DFT results

r2SCAN+D3(BJ) run on fcc Ar (Fm-3m), at 4 GPa finished: average electron effective mass = 0.48 m_e; vs expt.: Ar (solid, Fm-3m) at ambient pressure: electron mass 0.5 m_e (from Wannier series of Xe impurity, impurity exciton spectra)
hybrid DFT (HSE06) run on BaTa2O6 (C2/m) finished: average electron effective mass = 1.05 m_e